BeCu2PbSe4 [Fmm2] by mBEEF => calculated band gap 0.00 eV
K$_{2}$GeCl$_{6}$ [I4/m] by HSE06 => calculated band gap 3.38 eV
Ag2Cu2AlInGa2Se4Te4 [C2] by HSE06 => calculated band gap 1.19 eV
AuAg$_{3}$Co$_{3}$Rh [P-4m2], lattice parameters set to RhCo$_{3}$Ag$_{3}$Cu values by BEEF-vdW => calculated band gap 0.00 eV
Ga$_{2}$Co$_{4}$TaMg [P4/mmm] by optB88-vdW => calculated band gap 0.00 eV
Mg3Pb3Se2Te4 [P3m1], on the lattice of Mg3Cd3Se2Te4 by HSE12s => calculated band gap 0.75 eV
Mn$_{4}$WTi$_{5}$ [P4/mmm], under an applied pressure of 4 GPa by mTASK => calculated band gap 0.00 eV
HgPbS$_{2}$ [P3m1] by HSE06@PBE => calculated band gap 1.41 eV